At the rev-vdW-DF2 level, BH3 adsorbed on Ru(10-15) shows a nearest surface Ru distance from adsorbate B of 2.17 Å, a nearest surface Ru distance from adsorbate H of 1.85 Å and a longest B-H bond length in the adsorbate of 1.43 Å.